DFT results

| Compound | Space group | System | Theory | Cell volume per atom [Å^3/atom] |
|---|---|---|---|---|
| Ge3 Si2 Sn1 | Cc | -0.75% (001) biaxial strain | GFN1-xTB (tight binding) | 24.2 |
| PbSbAsO6 | P-31c | +1.2% biaxial strain in the (0001) plane | DFT-PBEsol | 13.9 |
| In2B2N3P | P3m1 | - | PBE+D3(BJ) | 13.1 |
| PtPd2NiSi4 | Pm | - | SevenNet-0 (machine-learned potential) | 14.5 |